DFT results

Calculations on wurtzite-stannite SnHgAg$_{2}$Se$_{4}$ (-2% uniaxial strain along [001]) with DFT-r2SCAN yield an energy relative to the unstrained cell of 1.969 meV/atom and a uniaxial stress, positive in tension of -1.092 GPa.
Calculations on In$_{4}$Te$_{2}$SeS (R3m) (+2.25% biaxial strain in the (0001) plane) with PET-OMat-S+D3(BJ) (machine-learned potential) yield an energy relative to the unstrained cell of 5.924 meV/atom and a mean in-plane stress, positive in tension of 1.312 GPa.
With PET-OMat-S+D3(BJ) (machine-learned potential), we obtain for VMoReSe$_{5}$Te (Cm) (+1.8% shear strain between [010] and [100]) an energy relative to the unstrained cell of 0.577 meV/atom and a shear stress of 0.517 GPa.
With DFT-PBEsol, we obtain for Ga$_{3}$Al$_{5}$N$_{8}$ (C222) (+0.75% uniaxial strain along [100]) an energy relative to the unstrained cell of 0.684 meV/atom and a uniaxial stress, positive in tension of 3.478 GPa.
Calculations on α-manganous sulfate (-2.4% biaxial strain in the (001) plane) with PET-OMat-S (machine-learned potential) yield an energy relative to the unstrained cell of 6.122 meV/atom and a mean in-plane stress, positive in tension of -3.220 GPa.
With rVV10, we obtain for C$_{3}$H$_{9}$ClSi (P2$_{1}$/m) (+2% biaxial strain in the (100) plane) an energy relative to the unstrained cell of 0.451 meV/atom and a mean in-plane stress, positive in tension of 0.318 GPa.
Calculations on PdN$_{2}$F$_{14}$ (I4/m) (+4.5% biaxial strain in the (001) plane, other dimensions held) with r2SCAN+D3(BJ) yield an energy relative to the unstrained cell of 2.974 meV/atom and a mean in-plane stress, positive in tension of 1.757 GPa.
Calculations on indium pyrosilicate (In$_{2}$Si$_{2}$O$_{7}$) (P2$_{1}$/m) (+1.5% uniaxial strain along [100], other dimensions held) with DFT-PBEsol yield an energy relative to the unstrained cell of 1.448 meV/atom and a uniaxial stress, positive in tension of 3.067 GPa.
Calculations on BaNbP2O8 (P-3m1) (+2.25% shear strain between [0001] and [1-100]) with DFT-PBEsol yield an energy relative to the unstrained cell of 0.961 meV/atom and a shear stress of 0.928 GPa.
With SevenNet-l3i5 (machine-learned potential), we obtain for Al$_{3}$Ni$_{3}$RuTi (Amm2) (-1.6% uniaxial strain along [100]) an energy relative to the unstrained cell of 1.276 meV/atom and a uniaxial stress, positive in tension of -1.855 GPa.
Calculations on ZrNbFe2P2 (Pmn21) (+1.5% shear strain between [001] and [010]) with DFT-r2SCAN yield an energy relative to the unstrained cell of 1.408 meV/atom and a shear stress of 2.268 GPa.
With MACE-MPA-0 (machine-learned potential), we obtain for zircon scandium orthovanadate (-1.5% biaxial strain in the (110) plane) an energy relative to the unstrained cell of 3.741 meV/atom and a mean in-plane stress, positive in tension of -3.308 GPa.
With PET-OMat-S (machine-learned potential), we obtain for Al$_{3}$Cu$_{2}$NiHfSc$_{2}$ (Amm2) (+1.2% biaxial strain in the (001) plane) an energy relative to the unstrained cell of 2.560 meV/atom and a mean in-plane stress, positive in tension of 2.010 GPa.
Calculations on SnZrS$_{4}$ (P$\bar{4}$m2) (-3% uniaxial strain along [001], other dimensions held) with DFT-r2SCAN yield an energy relative to the unstrained cell of 4.878 meV/atom and a uniaxial stress, positive in tension of -2.123 GPa.
With MACE-MPA-0+D3(BJ) (machine-learned potential), we obtain for Cu$_{2}$SrO$_{2}$ (I4$_{1}$/amd) (+2.25% uniaxial strain along [110], other dimensions held) an energy relative to the unstrained cell of 2.062 meV/atom and a uniaxial stress, positive in tension of 1.988 GPa.
With EAM (force field), we obtain for Pd$_{3}$Pt$_{2}$Fe$_{3}$ (P$\bar{4}$m2) (+4.5% biaxial strain in the (001) plane) an energy relative to the unstrained cell of 16.83 meV/atom and a mean in-plane stress, positive in tension of 3.288 GPa.
Calculations on lutetium(III) fluoride (LuF$_{3}$) (Pm$\bar{3}$m) (-1.2% uniaxial strain along [001]) with r2SCAN+D4 yield an energy relative to the unstrained cell of 2.628 meV/atom and a uniaxial stress, positive in tension of -3.142 GPa.
Calculations on cadmium metastannate (CdSnO$_{3}$) (R$\bar{3}$c) (-2% biaxial strain in the (0001) plane) with SevenNet-0+D3(BJ) (machine-learned potential) yield an energy relative to the unstrained cell of 10.64 meV/atom and a mean in-plane stress, positive in tension of -6.812 GPa.
With PET-OMAD-S (machine-learned potential), we obtain for Zn$_{5}$Au$_{2}$Y (Immm) (+1.5% biaxial strain in the (001) plane) an energy relative to the unstrained cell of 2.702 meV/atom and a mean in-plane stress, positive in tension of 1.642 GPa.
Calculations on Zr8Zn4InGa3 (Immm) (-4.5% biaxial strain in the (010) plane) with PET-OMAD-S (machine-learned potential) yield an energy relative to the unstrained cell of 27.97 meV/atom and a mean in-plane stress, positive in tension of -5.907 GPa.
Calculations on MgLa3O (Pm-3m) (+2% uniaxial strain along [001], other dimensions held) with MACE-MPA-0 (machine-learned potential) yield an energy relative to the unstrained cell of 2.679 meV/atom and a uniaxial stress, positive in tension of 1.580 GPa.
With CHGNet 0.3.0 (machine-learned potential), we obtain for FeB (Cmcm) (+0.5% uniaxial strain along [010]) an energy relative to the unstrained cell of 0.101 meV/atom and a uniaxial stress, positive in tension of 0.739 GPa.
Calculations on HgCdZn$_{3}$SeTe$_{4}$ (Pm) (-3% uniaxial strain along [010]) with DFT-PBEsol yield an energy relative to the unstrained cell of 3.875 meV/atom and a uniaxial stress, positive in tension of -1.478 GPa.
With PET-OMAD-S (machine-learned potential), we obtain for Cu$_{2}$CaSrAs$_{2}$ (P$\bar{3}$m1) (-1.5% uniaxial strain along [0001]) an energy relative to the unstrained cell of 0.992 meV/atom and a uniaxial stress, positive in tension of -1.029 GPa.